Relaxed structures from a DFT study of the reaction O-H* + AlMe2(OiPr) → O-AlMe(OiPr)* + CH4 (first ligand exchange) on hydroxylated monoclinic HfO2(-111), with 2.3 terminal OH, 2.3 bridging OH and 2.3 H2O per nm²

They can include metastable forms and reference structures, such as a clean host or a free molecule. Learned potentials proposed many of the starting structures, and made any amorphous part.

A slab (AlC5H37Hf36O85), relaxed in r2SCAN+rVV10 with the first 54 atoms held:
164
Lattice="11.8704 0 0 -4.9449 11.0328 0 0 0 27.5" pbc="T T F"
H 5.781 0.335 6.001
H 0.175 4.016 6.001
H 6.436 7.677 6
H 2.74 1.61 6.149
H 3.403 8.965 6.148
O 3.085 2.509 6.249
H 2.27 3.106 6.204
H 9.008 5.277 6.155
H 8.532 6.772 6.205
O 3.746 9.864 6.249
H 2.931 10.46 6.204
O -2.521 6.178 6.25
O 6.57 0.337 6.549
O 7.226 7.679 6.548
O 0.965 4.016 6.55
H 7.351 2.435 6.778
H 1.745 6.111 6.779
H -3.86 9.795 6.774
O 7.866 3.129 7.224
O 2.26 6.805 7.224
O -3.345 10.486 7.223
O 10.631 0.476 7.784
O 5.025 4.154 7.785
O -0.58 7.831 7.784
O 4.208 0.469 7.934
O -1.397 4.146 7.936
O 4.867 7.824 7.935
Hf 9.511 2.274 8.338
Hf 3.906 5.952 8.338
Hf -1.699 9.63 8.337
Hf 3.778 2.548 8.42
Hf -1.828 6.225 8.42
Hf 4.438 9.903 8.42
O 8.237 0.675 8.486
O 2.632 4.353 8.487
O -2.974 8.031 8.483
Hf 6.253 0.118 8.597
O 1.75 1.951 8.561
Hf 0.649 3.796 8.598
O 8.016 5.628 8.565
Hf 6.913 7.473 8.598
O 2.41 9.307 8.561
Hf 0.501 0.396 8.899
Hf 6.766 4.074 8.9
Hf 1.161 7.751 8.899
O 5.815 2.093 9.198
O 0.21 5.771 9.199
O 6.476 9.449 9.198
O -0.583 2.231 9.48
O 5.682 5.909 9.48
O 0.077 9.586 9.479
O 8.479 3.11 9.806
O 2.873 6.789 9.806
O -2.731 10.466 9.805
O 3.74 2.839 10.458
O -1.867 6.514 10.459
O 4.393 10.196 10.462
O 6.62 0.158 10.842
O 1.01 3.854 10.845
O 7.274 7.513 10.838
O 0.198 0.294 11.023
O 6.469 3.964 11.021
O 0.867 7.642 11.021
Hf 5.466 1.992 11.359
Hf -0.144 5.67 11.358
Hf 6.119 9.352 11.358
O 4.213 0.412 11.621
O -1.402 4.094 11.615
Hf 5.998 5.963 11.612
O 4.866 7.768 11.62
Hf 0.396 9.642 11.616
Hf -0.273 2.303 11.655
O 9.643 1.68 11.82
Hf 8.516 3.478 11.822
O 4.03 5.361 11.796
Hf 2.905 7.162 11.811
O -1.567 9.037 11.793
Hf -2.703 10.842 11.795
Hf 8.392 0.093 12.045
Hf 2.788 3.776 12.031
Hf -2.82 7.459 12.026
O 1.774 1.809 12.36
O 8.031 5.473 12.393
O 2.433 9.15 12.404
O 7.238 1.934 12.582
O 1.62 5.616 12.606
O -3.981 9.298 12.556
O 4.525 2.941 12.933
O -1.075 6.624 12.937
O 5.178 10.29 12.943
O 5.98 6.266 13.63
O 0.407 9.946 13.631
O -0.246 2.645 13.668
O -2.396 10.894 13.915
O 8.84 3.539 13.987
O 3.205 7.211 13.952
O -3.195 7.357 14.143
O 2.441 3.661 14.171
O 3.085 11.006 14.189
Hf 1.487 1.681 14.482
Hf 7.729 5.369 14.512
Hf 2.134 9.041 14.543
Hf 7.599 1.948 14.799
Hf 1.957 5.614 14.795
Hf -3.631 9.308 14.773
O 0.238 0.101 14.918
O 5.606 1.397 14.853
O 6.503 3.798 14.914
O -0.006 5.088 14.946
O 6.25 8.734 14.853
Hf 4.47 3.201 14.966
Hf -1.156 6.912 14.955
O 0.909 7.47 14.989
Hf 5.14 10.578 14.976
Hf 4.979 7.161 15.09
Hf -0.622 10.85 15.075
Hf -1.285 3.511 15.25
O -1.595 8.986 15.424
O 9.621 1.583 15.492
O 3.992 5.295 15.521
O 3.24 1.602 15.606
O -2.414 5.386 15.585
O 3.872 8.972 15.67
O 0.499 2.545 16.118
O 6.637 6.336 16.195
O 1.021 10.021 16.201
H 7.16 7.057 16.596
H 1.523 10.759 16.605
O 7.214 1.568 16.835
H 0.289 1.903 16.806
O -3.955 8.948 16.822
O 1.729 5.058 16.894
H 5.918 2.554 17.203
O 5.143 3.196 17.168
H 2.64 5.007 17.215
O -0.751 7.208 17.213
H -0.143 7.963 17.219
H 6.653 9.828 17.177
O 5.789 10.369 17.183
H 5.547 4.071 17.255
H 7.999 1.55 17.391
H 8.767 3.585 17.363
O -1.095 3.927 17.418
H -3.161 8.953 17.365
H 5.141 9.825 17.644
H -0.381 6.545 17.827
C 9.529 3.806 18.127
Al 0.607 4.183 18.096
H 9.084 5.912 18.098
H 2.359 2.287 18.267
H 9.913 1.72 18.545
C 9.096 5.089 18.811
H 0.826 1.703 18.893
C 1.482 2.582 18.854
C 9.603 2.624 19.078
H 8.085 4.96 19.204
H 8.634 2.449 19.552
H -2.116 5.339 19.642
C 0.48 5.528 19.578
H -0.03 6.496 19.584
H 1.524 5.747 19.843
H 1.822 2.745 19.882
H 10.335 2.815 19.867
H 0.068 4.992 20.443

A slab (AlC5H37Hf36O85), relaxed in r2SCAN+rVV10 with the first 54 atoms held:
164
Lattice="11.8704 0 0 -4.9449 11.0328 0 0 0 27.5" pbc="T T F"
H 5.781 0.335 6.001
H 0.175 4.016 6.001
H 6.436 7.677 6
H 2.74 1.61 6.149
H 3.403 8.965 6.148
O 3.085 2.509 6.249
H 2.27 3.106 6.204
H 9.008 5.277 6.155
H 8.532 6.772 6.205
O 3.746 9.864 6.249
H 2.931 10.46 6.204
O -2.521 6.178 6.25
O 6.57 0.337 6.549
O 7.226 7.679 6.548
O 0.965 4.016 6.55
H 7.351 2.435 6.778
H 1.745 6.111 6.779
H -3.86 9.795 6.774
O 7.866 3.129 7.224
O 2.26 6.805 7.224
O -3.345 10.486 7.223
O 10.631 0.476 7.784
O 5.025 4.154 7.785
O -0.58 7.831 7.784
O 4.208 0.469 7.934
O -1.397 4.146 7.936
O 4.867 7.824 7.935
Hf 9.511 2.274 8.338
Hf 3.906 5.952 8.338
Hf -1.699 9.63 8.337
Hf 3.778 2.548 8.42
Hf -1.828 6.225 8.42
Hf 4.438 9.903 8.42
O 8.237 0.675 8.486
O 2.632 4.353 8.487
O -2.974 8.031 8.483
Hf 6.253 0.118 8.597
O 1.75 1.951 8.561
Hf 0.649 3.796 8.598
O 8.016 5.628 8.565
Hf 6.913 7.473 8.598
O 2.41 9.307 8.561
Hf 0.501 0.396 8.899
Hf 6.766 4.074 8.9
Hf 1.161 7.751 8.899
O 5.815 2.093 9.198
O 0.21 5.771 9.199
O 6.476 9.449 9.198
O -0.583 2.231 9.48
O 5.682 5.909 9.48
O 0.077 9.586 9.479
O 8.479 3.11 9.806
O 2.873 6.789 9.806
O -2.731 10.466 9.805
O 3.738 2.837 10.458
O -1.867 6.515 10.458
O 4.393 10.195 10.461
O 6.619 0.158 10.841
O 1.011 3.852 10.845
O 7.274 7.513 10.838
O 0.199 0.294 11.023
O 6.468 3.964 11.021
O 0.868 7.643 11.021
Hf 5.466 1.992 11.358
Hf -0.145 5.67 11.358
Hf 6.12 9.352 11.358
O 4.212 0.412 11.624
O -1.402 4.093 11.609
Hf 5.997 5.962 11.609
O 4.865 7.769 11.62
Hf 0.396 9.643 11.618
Hf -0.273 2.303 11.654
O 9.646 1.678 11.819
Hf 8.518 3.477 11.821
O 4.028 5.364 11.797
Hf 2.904 7.166 11.811
O -1.568 9.036 11.793
Hf -2.703 10.843 11.799
Hf 8.392 0.091 12.045
Hf 2.788 3.776 12.032
Hf -2.817 7.457 12.027
O 1.767 1.809 12.371
O 8.034 5.472 12.389
O 2.43 9.154 12.408
O 7.238 1.933 12.578
O 1.619 5.618 12.605
O -3.979 9.296 12.556
O 4.524 2.945 12.928
O -1.071 6.621 12.937
O 5.179 10.29 12.942
O 5.986 6.271 13.622
O 0.397 9.934 13.636
O -0.253 2.66 13.673
O -2.394 10.894 13.92
O 8.847 3.529 13.977
O 3.196 7.215 13.953
O -3.191 7.354 14.147
O 2.441 3.661 14.173
O 3.09 11.01 14.189
Hf 1.485 1.682 14.495
Hf 7.734 5.364 14.505
Hf 2.127 9.047 14.557
O 5.6 1.401 14.837
Hf 7.6 1.95 14.793
Hf 1.961 5.62 14.788
O 6.253 8.738 14.846
Hf -3.627 9.308 14.771
O 0.237 0.1 14.912
O 6.507 3.798 14.907
Hf 4.47 3.199 14.961
O 0.006 5.087 14.962
Hf -1.151 6.93 14.961
O 0.903 7.472 15.028
Hf 5.141 10.577 14.975
Hf 4.984 7.164 15.081
Hf -0.617 10.847 15.088
Hf -1.272 3.515 15.25
O -1.594 8.983 15.438
O 9.617 1.595 15.503
O 4.012 5.295 15.501
O 3.236 1.602 15.614
O 9.465 5.354 15.568
O 3.877 8.973 15.664
O 0.468 2.54 16.121
O 6.642 6.341 16.185
O 1.051 10.06 16.184
H 7.164 7.066 16.581
H 1.547 10.807 16.58
O 7.19 1.577 16.827
O -3.956 8.943 16.819
H 0.313 1.955 16.869
O 1.821 5.099 16.894
H 2.759 5.054 17.13
H 5.909 2.555 17.194
O 5.14 3.207 17.16
H 5.558 4.076 17.244
O -0.985 6.837 17.211
H 6.657 9.814 17.171
O 5.793 10.359 17.174
H 7.949 1.585 17.417
H -3.157 8.934 17.356
H 8.184 3.876 17.476
H -1.055 5.878 17.451
O -0.947 4.119 17.58
H -0.187 7.18 17.632
H 5.142 9.824 17.642
H 9.807 1.75 17.898
Al 0.804 4.312 18.21
H 8.652 5.405 18.218
H 1.633 1.762 18.407
C 8.623 4.326 18.371
C 10.005 3.766 18.649
C 10.002 2.258 18.846
C 1.7 2.713 18.945
H 2.776 2.927 19.004
H 10.97 1.905 19.205
H 7.962 4.108 19.213
H 1.445 6.5 19.461
H 9.245 1.967 19.579
H -1.487 4.24 19.564
C 0.681 5.727 19.615
H -0.272 6.257 19.726
H 1.379 2.523 19.975
H 0.892 5.3 20.602

A slab (AlC5H37Hf36O85), relaxed in r2SCAN+rVV10 with the first 54 atoms held:
164
Lattice="11.8704 0 0 -4.9449 11.0328 0 0 0 27.5" pbc="T T F"
H 5.781 0.335 6.001
H 0.175 4.016 6.001
H 6.436 7.677 6
H 2.74 1.61 6.149
H 3.403 8.965 6.148
O 3.085 2.509 6.249
H 2.27 3.106 6.204
H 9.008 5.277 6.155
H 8.532 6.772 6.205
O 3.746 9.864 6.249
H 2.931 10.46 6.204
O -2.521 6.178 6.25
O 6.57 0.337 6.549
O 7.226 7.679 6.548
O 0.965 4.016 6.55
H 7.351 2.435 6.778
H 1.745 6.111 6.779
H -3.86 9.795 6.774
O 7.866 3.129 7.224
O 2.26 6.805 7.224
O -3.345 10.486 7.223
O 10.631 0.476 7.784
O 5.025 4.154 7.785
O -0.58 7.831 7.784
O 4.208 0.469 7.934
O -1.397 4.146 7.936
O 4.867 7.824 7.935
Hf 9.511 2.274 8.338
Hf 3.906 5.952 8.338
Hf -1.699 9.63 8.337
Hf 3.778 2.548 8.42
Hf -1.828 6.225 8.42
Hf 4.438 9.903 8.42
O 8.237 0.675 8.486
O 2.632 4.353 8.487
O -2.974 8.031 8.483
Hf 6.253 0.118 8.597
O 1.75 1.951 8.561
Hf 0.649 3.796 8.598
O 8.016 5.628 8.565
Hf 6.913 7.473 8.598
O 2.41 9.307 8.561
Hf 0.501 0.396 8.899
Hf 6.766 4.074 8.9
Hf 1.161 7.751 8.899
O 5.815 2.093 9.198
O 0.21 5.771 9.199
O 6.476 9.449 9.198
O -0.583 2.231 9.48
O 5.682 5.909 9.48
O 0.077 9.586 9.479
O 8.479 3.11 9.806
O 2.873 6.789 9.806
O -2.731 10.466 9.805
O 3.739 2.838 10.457
O -1.867 6.514 10.458
O 4.393 10.195 10.461
O 6.62 0.159 10.841
O 1.009 3.854 10.845
O 7.275 7.511 10.838
O 0.198 0.294 11.023
O 6.469 3.964 11.021
O 0.867 7.642 11.021
Hf 5.466 1.993 11.359
Hf -0.144 5.669 11.357
Hf 6.12 9.352 11.358
O 4.211 0.413 11.621
O -1.402 4.093 11.613
Hf 5.998 5.961 11.611
O 4.866 7.768 11.62
Hf 0.396 9.642 11.615
Hf -0.274 2.304 11.661
O 9.645 1.678 11.822
Hf 8.518 3.477 11.824
O 4.029 5.363 11.796
Hf 2.905 7.164 11.81
O -1.568 9.035 11.794
Hf -2.704 10.843 11.795
Hf 8.391 0.092 12.045
Hf 2.788 3.777 12.03
Hf -2.818 7.456 12.027
O 1.768 1.811 12.363
O 8.034 5.47 12.393
O 2.433 9.152 12.403
O 7.239 1.935 12.582
O 1.618 5.617 12.604
O -3.979 9.295 12.555
O 4.524 2.946 12.927
O -1.074 6.616 12.94
O 5.179 10.291 12.942
O 5.985 6.264 13.625
O 0.406 9.943 13.628
O -0.254 2.654 13.68
O 3.203 7.214 13.949
O -2.4 10.896 13.912
O 8.847 3.535 13.991
O -3.193 7.351 14.146
O 2.44 3.663 14.17
O 3.086 11.006 14.188
Hf 1.483 1.682 14.487
Hf 7.734 5.365 14.513
Hf 2.13 9.043 14.546
O 5.6 1.398 14.829
Hf 7.597 1.947 14.796
Hf 1.963 5.621 14.787
O 6.25 8.735 14.843
Hf -3.629 9.307 14.767
O 0.237 0.099 14.918
O 6.505 3.796 14.917
Hf 4.468 3.201 14.961
O 0.002 5.089 14.985
Hf -1.156 6.91 14.959
O 0.904 7.472 14.99
Hf 5.14 10.576 14.975
Hf 4.983 7.162 15.083
Hf -0.623 10.852 15.069
Hf -1.281 3.511 15.28
O -1.596 8.99 15.417
O 9.614 1.586 15.503
O 4.004 5.293 15.503
O 3.238 1.602 15.607
O -2.405 5.371 15.588
O 3.872 8.971 15.667
O 0.505 2.544 16.121
O 6.639 6.343 16.187
O 1.019 10.031 16.196
H 7.163 7.068 16.581
H 1.517 10.775 16.594
O 7.168 1.549 16.823
O -3.955 8.929 16.813
H 0.321 1.95 16.856
O 1.79 5.126 16.892
H 5.891 2.529 17.188
O 5.124 3.186 17.161
H 2.713 5.028 17.166
O -0.848 7.212 17.215
H 6.655 9.803 17.169
O 5.792 10.347 17.174
H 5.545 4.052 17.262
H -0.264 7.984 17.268
H 7.915 1.566 17.428
H 8.095 3.865 17.425
H -3.158 8.913 17.353
O -1.023 3.93 17.513
H 5.14 9.809 17.636
H 9.674 1.645 17.921
H -0.501 6.554 17.851
Al 0.673 4.338 18.126
H 8.674 5.381 18.11
H 1.989 2.059 18.342
C 8.569 4.314 18.302
C 9.916 3.682 18.59
C 9.844 2.186 18.855
C 1.663 2.874 18.996
H 7.901 4.165 19.155
H 10.789 1.817 19.258
H 2.583 3.286 19.432
H 1.132 6.605 19.402
H -1.549 4.171 19.485
C 0.394 5.799 19.494
H 9.054 1.95 19.572
H -0.573 6.278 19.689
H 1.121 2.429 19.838
H 0.633 5.294 20.438

A slab (AlC5H37Hf36O85), relaxed in r2SCAN+rVV10 with the first 54 atoms held:
164
Lattice="11.8704 0 0 -4.9449 11.0328 0 0 0 27.5" pbc="T T F"
H 5.781 0.335 6.001
H 0.175 4.016 6.002
H 6.436 7.677 6
H 2.74 1.61 6.149
H 3.403 8.965 6.148
O 3.085 2.509 6.249
H 2.27 3.106 6.204
H 9.008 5.277 6.155
O -2.521 6.178 6.25
H 8.532 6.772 6.204
O 3.746 9.864 6.249
H 2.93 10.46 6.204
O 6.57 0.337 6.549
O 7.226 7.679 6.548
O 0.964 4.016 6.55
H 7.351 2.435 6.778
H 1.745 6.111 6.779
H -3.86 9.795 6.774
O 7.866 3.129 7.224
O 2.26 6.805 7.224
O -3.345 10.486 7.223
O 10.631 0.476 7.784
O 5.026 4.154 7.785
O -0.58 7.831 7.784
O 4.208 0.469 7.934
O -1.398 4.146 7.936
O 4.867 7.824 7.936
Hf 9.511 2.274 8.338
Hf 3.906 5.952 8.338
Hf -1.699 9.63 8.337
Hf 3.778 2.548 8.42
Hf -1.828 6.225 8.42
Hf 4.438 9.903 8.42
O 8.237 0.675 8.486
O 2.632 4.353 8.487
O -2.974 8.031 8.483
Hf 6.253 0.118 8.598
O 1.75 1.951 8.561
Hf 0.649 3.796 8.598
O 8.016 5.628 8.565
Hf 6.913 7.473 8.598
O 2.41 9.307 8.561
Hf 0.501 0.396 8.9
Hf 6.766 4.074 8.9
Hf 1.161 7.751 8.899
O 5.815 2.093 9.198
O 0.21 5.771 9.199
O 6.476 9.449 9.198
O -0.583 2.231 9.48
O 5.682 5.909 9.48
O 0.077 9.586 9.479
O 8.479 3.11 9.806
O 2.873 6.789 9.806
O -2.731 10.466 9.805
O 3.738 2.839 10.462
O -1.87 6.525 10.457
O 4.402 10.198 10.455
O 1.015 3.833 10.838
O 7.279 7.518 10.839
O 6.616 0.175 10.851
O 0.205 0.29 11.022
O 6.471 3.966 11.02
O 0.86 7.65 11.027
Hf 5.454 1.994 11.357
Hf -0.139 5.677 11.356
Hf 6.129 9.346 11.357
O 4.203 0.413 11.609
Hf -0.266 2.288 11.612
O -1.399 4.092 11.592
Hf 5.998 5.969 11.617
O 4.869 7.768 11.61
Hf 0.388 9.658 11.669
O 9.637 1.687 11.809
Hf 8.518 3.501 11.796
O 4.04 5.355 11.801
Hf 2.901 7.161 11.804
O -1.565 9.035 11.827
Hf -2.692 10.836 11.822
Hf 8.399 0.092 12.023
Hf 2.787 3.779 12.039
Hf -2.818 7.449 12.038
O 1.769 1.799 12.394
O 8.03 5.484 12.394
O 2.435 9.162 12.375
O 7.23 1.948 12.595
O 1.627 5.613 12.559
O -3.972 9.295 12.575
O 4.53 2.924 12.95
O -1.104 6.583 12.937
O 5.177 10.285 12.928
O -0.268 2.631 13.623
O 6.005 6.287 13.633
O 0.403 10.005 13.684
O 8.825 3.554 13.923
O 3.235 7.205 13.931
O -2.36 10.905 13.988
O 2.425 3.688 14.166
O -3.185 7.342 14.182
O 3.1 11.026 14.17
Hf 1.474 1.696 14.509
Hf 7.74 5.385 14.535
Hf 2.132 9.041 14.494
Hf 7.594 1.967 14.713
Hf 1.989 5.64 14.793
O 0.888 7.469 14.805
Hf -3.608 9.32 14.789
O 0.227 0.134 14.856
O 0.005 5.073 14.913
O 6.261 8.767 14.865
O 5.639 1.402 14.999
Hf 4.475 3.248 14.981
O 6.518 3.806 14.951
Hf -1.135 6.9 14.969
Hf 5.126 10.566 14.961
Hf -1.28 3.505 15.089
Hf 4.995 7.18 15.095
Hf -0.625 10.876 15.288
O 9.565 1.635 15.495
O 4.037 5.292 15.486
O -1.584 8.938 15.466
O 3.201 1.694 15.603
O 9.483 5.294 15.639
O 3.888 8.975 15.623
O 0.338 2.614 16.177
O 6.665 6.371 16.188
O 1.132 9.888 16.155
H 7.172 7.097 16.598
H 0.861 3.235 16.708
O 1.686 5.46 16.845
O -3.984 9.023 16.827
H 1.605 10.46 16.769
O 7.308 1.794 16.955
O -0.419 6.906 17.137
O 5.815 10.611 17.145
H 11.14 0.465 17.227
H 6.463 2.256 17.205
O 4.914 3.005 17.179
H 0.39 6.289 17.173
H -0.029 7.788 17.226
H 6.608 9.986 17.182
H 2.475 5.48 17.393
H -3.212 9.012 17.399
O 4.124 0.154 17.536
H 8.014 2.023 17.568
H 5.113 3.863 17.572
H -1.251 9.213 17.733
H 1.428 1.827 18.286
Al 4.031 1.827 18.321
C -0.988 10.033 18.407
H 2.016 3.467 18.511
H 1.108 9.441 18.5
C 2.209 2.419 18.768
H -3.048 10.57 18.856
C 0.275 9.655 19.168
C -2.145 10.244 19.374
H 6.288 1.603 19.685
H 2.049 2.338 19.848
H 0.077 8.754 19.752
C 5.266 1.955 19.87
H -2.36 9.306 19.892
H 0.57 10.445 19.856
H -1.9 10.991 20.132
H 5.354 3.013 20.156
H 4.923 1.44 20.773

A slab (AlC4H33Hf36O85), relaxed in r2SCAN+rVV10 with the first 54 atoms held:
159
Lattice="11.8704 0 0 -4.9449 11.0328 0 0 0 27.5" pbc="T T F"
H 5.781 0.335 6.001
H 0.175 4.016 6.001
H 6.436 7.677 6
H 2.74 1.61 6.149
H 3.403 8.965 6.148
O 3.085 2.509 6.249
H 2.27 3.106 6.204
H 9.008 5.277 6.155
H 8.532 6.772 6.205
O 3.746 9.864 6.249
H 2.931 10.46 6.204
O -2.521 6.178 6.25
O 6.57 0.337 6.549
O 7.226 7.679 6.548
O 0.965 4.016 6.55
H 7.351 2.435 6.778
H 1.745 6.111 6.779
H -3.86 9.795 6.774
O 7.866 3.129 7.224
O 2.26 6.805 7.224
O -3.345 10.486 7.223
O 10.631 0.476 7.784
O 5.025 4.154 7.785
O -0.58 7.831 7.784
O 4.208 0.469 7.934
O -1.397 4.146 7.936
O 4.867 7.824 7.935
Hf 9.511 2.274 8.338
Hf 3.906 5.952 8.338
Hf -1.699 9.63 8.337
Hf 3.778 2.548 8.42
Hf -1.828 6.225 8.42
Hf 4.438 9.903 8.42
O 8.237 0.675 8.486
O 2.632 4.353 8.487
O -2.974 8.031 8.483
Hf 6.253 0.118 8.597
O 1.75 1.951 8.561
Hf 0.649 3.796 8.598
O 8.016 5.628 8.565
Hf 6.913 7.473 8.598
O 2.41 9.307 8.561
Hf 0.501 0.396 8.899
Hf 6.766 4.074 8.9
Hf 1.161 7.751 8.899
O 5.815 2.093 9.198
O 0.21 5.771 9.199
O 6.476 9.449 9.198
O -0.583 2.231 9.48
O 5.682 5.909 9.48
O 0.077 9.586 9.479
O 8.479 3.11 9.806
O 2.873 6.789 9.806
O -2.731 10.466 9.805
O 3.738 2.837 10.459
O -1.87 6.526 10.456
O 4.402 10.2 10.458
O 6.616 0.176 10.847
O 1.012 3.833 10.837
O 7.28 7.517 10.839
O 0.204 0.289 11.022
O 6.473 3.965 11.022
O 0.857 7.651 11.024
Hf 5.457 1.996 11.36
Hf -0.143 5.675 11.355
Hf 6.127 9.348 11.358
O 4.203 0.414 11.609
Hf -0.268 2.289 11.613
O -1.401 4.09 11.597
Hf 6 5.968 11.616
O 4.87 7.769 11.608
Hf 0.388 9.659 11.657
O 9.637 1.685 11.804
Hf 8.514 3.492 11.805
O 4.041 5.359 11.798
Hf 2.902 7.164 11.799
O -1.563 9.035 11.829
Hf -2.693 10.835 11.822
Hf 8.395 0.097 12.029
Hf 2.789 3.781 12.031
Hf -2.819 7.45 12.038
O 1.765 1.798 12.394
O 8.035 5.48 12.398
O 2.433 9.166 12.365
O 7.228 1.94 12.605
O 1.628 5.616 12.551
O -3.975 9.293 12.579
O 4.529 2.934 12.942
O -1.107 6.584 12.935
O 5.18 10.289 12.935
O -0.278 2.623 13.63
O 6.015 6.293 13.631
O 0.417 10.022 13.679
O 8.828 3.543 13.937
O 3.238 7.217 13.92
O -2.365 10.893 13.982
O 2.415 3.693 14.153
O -3.178 7.346 14.185
O 3.103 11.023 14.177
Hf 1.467 1.698 14.506
Hf 7.743 5.376 14.535
Hf 2.146 9.032 14.485
Hf 7.585 1.956 14.76
Hf 1.98 5.64 14.776
O 0.886 7.459 14.768
Hf -3.607 9.316 14.798
O 0.232 0.134 14.896
O 6.522 3.803 14.937
O -0.007 5.074 14.905
O 6.263 8.769 14.873
O 5.62 1.414 14.985
Hf 4.455 3.254 14.975
Hf -1.138 6.899 14.965
Hf 5.129 10.564 14.966
Hf -1.283 3.498 15.102
Hf 4.993 7.178 15.088
Hf -0.608 10.865 15.254
O 9.582 1.631 15.524
O 4.026 5.31 15.454
O -1.587 8.952 15.497
O 3.194 1.697 15.563
O 9.483 5.3 15.646
O 3.889 8.972 15.627
O 0.374 2.653 16.199
O 6.651 6.354 16.192
O 1.101 9.779 16.155
H 0.885 3.374 16.611
H 7.158 7.082 16.603
O 1.677 5.365 16.829
O -3.978 8.976 16.841
H 1.579 10.276 16.824
O 7.267 1.515 16.916
O -0.373 6.987 17.122
H 0.039 7.867 17.11
H 11.155 0.438 17.234
O 4.962 3.241 17.154
H 0.403 6.346 17.18
H 6.596 9.956 17.208
O 5.814 10.589 17.169
H 5.401 4.087 17.303
H 2.486 5.351 17.349
O 4.569 0.455 17.446
H 8.096 1.467 17.403
H -3.189 8.903 17.386
H -2.332 10.885 17.395
Al 5.721 1.778 17.842
H 2.631 2.231 18.029
C 3.336 0.199 18.151
H -1.013 9.217 18.663
C 2.745 1.448 18.777
H 1.762 1.217 19.194
C -1.39 10.116 19.154
H 3.373 1.817 19.59
C 6.264 1.908 19.716
H -2.325 9.866 19.662
H 6.975 2.731 19.859
H -0.665 10.428 19.909
H 6.779 0.999 20.046
H 5.452 2.079 20.425

A slab (AlC4H33Hf36O85), relaxed in r2SCAN+rVV10 with the first 54 atoms held:
159
Lattice="11.8704 0 0 -4.9449 11.0328 0 0 0 27.5" pbc="T T F"
H 5.781 0.335 6.001
H 0.175 4.016 6.001
H 6.436 7.677 6
H 2.74 1.61 6.149
H 3.403 8.965 6.148
O 3.085 2.509 6.249
H 2.27 3.106 6.204
H 9.008 5.277 6.155
H 8.532 6.772 6.205
O 3.746 9.864 6.249
H 2.931 10.46 6.204
O -2.521 6.178 6.25
O 6.57 0.337 6.549
O 7.226 7.679 6.548
O 0.965 4.016 6.55
H 7.351 2.435 6.778
H 1.745 6.111 6.779
H -3.86 9.795 6.774
O 7.866 3.129 7.224
O 2.26 6.805 7.224
O -3.345 10.486 7.223
O 10.631 0.476 7.784
O 5.025 4.154 7.785
O -0.58 7.831 7.784
O 4.208 0.469 7.934
O -1.397 4.146 7.936
O 4.867 7.824 7.935
Hf 9.511 2.274 8.338
Hf 3.906 5.952 8.338
Hf -1.699 9.63 8.337
Hf 3.778 2.548 8.42
Hf -1.828 6.225 8.42
Hf 4.438 9.903 8.42
O 8.237 0.675 8.486
O 2.632 4.353 8.487
O -2.974 8.031 8.483
Hf 6.253 0.118 8.597
O 1.75 1.951 8.561
Hf 0.649 3.796 8.598
O 8.016 5.628 8.565
Hf 6.913 7.473 8.598
O 2.41 9.307 8.561
Hf 0.501 0.396 8.899
Hf 6.766 4.074 8.9
Hf 1.161 7.751 8.899
O 5.815 2.093 9.198
O 0.21 5.771 9.199
O 6.476 9.449 9.198
O -0.583 2.231 9.48
O 5.682 5.909 9.48
O 0.077 9.586 9.479
O 8.479 3.11 9.806
O 2.873 6.789 9.806
O -2.731 10.466 9.805
O 3.732 2.831 10.462
O -1.869 6.521 10.462
O 4.403 10.199 10.455
O 6.613 0.161 10.843
O 1.009 3.839 10.837
O 7.282 7.52 10.846
O 0.204 0.289 11.018
O 6.469 3.968 11.019
O 0.86 7.643 11.024
Hf 5.457 1.993 11.366
Hf -0.144 5.67 11.359
Hf 6.124 9.351 11.358
O 4.213 0.409 11.636
Hf -0.271 2.288 11.601
O -1.406 4.091 11.615
Hf 6.001 5.969 11.616
O 4.872 7.766 11.609
Hf 0.395 9.643 11.647
O 9.638 1.683 11.807
Hf 8.502 3.483 11.809
O 4.04 5.358 11.794
Hf 2.907 7.16 11.803
O -1.568 9.037 11.814
Hf -2.688 10.839 11.816
Hf 8.389 0.097 12.03
Hf 2.793 3.779 12.037
Hf -2.817 7.451 12.044
O 1.76 1.8 12.387
O 8.032 5.478 12.399
O 2.441 9.156 12.373
O 7.22 1.937 12.577
O 1.628 5.612 12.57
O -3.963 9.307 12.579
O 4.527 2.953 12.945
O -1.088 6.608 12.942
O 5.169 10.271 12.929
O -0.272 2.623 13.615
O 6.003 6.288 13.635
O 0.395 9.899 13.672
O 8.784 3.54 13.95
O 3.226 7.201 13.93
O -2.34 10.954 14.01
O 2.435 3.662 14.171
O -3.194 7.333 14.185
O 3.085 11.019 14.164
Hf 1.425 1.709 14.491
Hf 7.739 5.381 14.534
Hf 2.154 9.023 14.504
O 0.212 0.144 14.795
Hf 7.547 1.937 14.803
Hf 1.98 5.626 14.792
Hf -3.603 9.328 14.786
O 5.521 1.396 14.89
O -0.005 5.048 14.856
O 0.91 7.451 14.949
O 6.289 8.766 14.907
Hf 4.497 3.289 14.988
O 6.486 3.809 14.952
Hf -1.116 6.891 14.972
Hf 5.122 10.576 14.959
Hf -1.308 3.491 15.073
Hf 5 7.183 15.101
Hf -0.587 10.774 15.231
O -1.577 8.899 15.432
O 9.609 1.617 15.454
O 4.018 5.309 15.474
O 3.91 8.965 15.615
O 9.477 5.292 15.66
O 3.067 1.729 15.786
O 1.227 10.001 16.117
O 0.322 2.646 16.192
O 6.667 6.361 16.185
H 0.844 3.36 16.607
H 7.175 7.051 16.637
H 1.697 10.729 16.565
O 7.273 1.584 16.831
O 1.649 5.248 16.836
O -3.909 9.269 16.84
O 5.817 10.682 17.126
H 11.072 0.564 17.192
O 4.846 2.905 17.187
H 0.358 6.145 17.19
O -0.519 6.655 17.191
H 6.664 10.117 17.163
H 8.106 1.571 17.312
H 5.771 2.589 17.275
O 4.042 0.031 17.413
H 2.446 5.287 17.373
H -3.119 9.4 17.372
Al 3.526 1.751 17.515
H -1.165 6.062 17.591
H 0.236 9.491 18.049
C -0.38 10.265 18.507
H -1.983 8.824 18.669
H 6.208 0.599 18.81
H 1.849 3.219 18.778
H 1.379 1.529 18.88
C 2.241 2.205 18.901
C -1.516 9.609 19.267
C 5.429 0.108 19.397
H -2.267 10.341 19.572
H 4.828 0.873 19.9
H 2.666 2.152 19.908
H -1.127 9.126 20.166
H 0.962 10.539 20.171
